According to ωB97X-D3(BJ), gaseous Ta(vinyl)Cl4⁻ (doublet, anion of: tetrachloro(vinyl)tantalum) has a distance between the central Ta atom and a coordinating C atom of 2.120 Å, a center-to-ligand d_min(Ta–Cl) of 2.344 Å, a longest Ta–Cl distance from the central atom to a ligand of 2.417 Å, a smallest C–Ta–Cl valence angle of 88 deg, a largest C–Ta–Cl bond angle of 114 deg and a smallest angle between two Ta–Cl bonds at the same Ta atom of 89 deg. At the ωB97X-D3(BJ) level, gaseous TaEtCl3 (name: trichloro(ethyl)tantalum) shows a distance between the central Ta atom and a coordinating C atom of 2.120 Å, a center-to-ligand d_min(Ta–Cl) of 2.286 Å, a longest Ta–Cl distance from the central atom to a ligand of 2.291 Å, a smallest C–Ta–Cl valence angle of 99 deg, a largest C–Ta–Cl bond angle of 115 deg and a smallest angle between two Ta–Cl bonds at the same Ta atom of 108 deg. According to r²SCAN, the Ta-C pair (Ta on Cu's site and interstitial C) in Cu (Fm-3m) (108-site supercell) has a pair separation r(Ta–C) for the most stable structure identified of 1.98 Å.